First-principles data

[HSE06] Cu2BeGeTe4 in I-4, (103) surface, ending in Cu over Te, from the bulk band edges: electron affinity = 4.9 eV
[HSE06] AgCd2InS4 in I-42m, Tm on Cd's site (remark: 4f levels left out): (+/0) CTL above the VBM = 1.74 eV, (+/0) CTL below the CBM = 0.03 eV
[r2SCAN] IrSrP (111) surface in P2₁3, cubic, terminated by Sr over P: electron work function = 3.4 eV
[r2SCAN] Sc3NiC4 in Immm, (001) surface, ending in Sc over 2 C: isotropic surface stress f (tensile positive) = 2.8 N/m